Simulation summary

With MACE-MPA-0 (machine-learned potential), we obtain for the Mn-Ga-Al-Pb compound Mn<sub>2</sub>GaAlPb<sub>2</sub> (#99) a ΔH<sub>f</sub> of 0.10 eV per atom.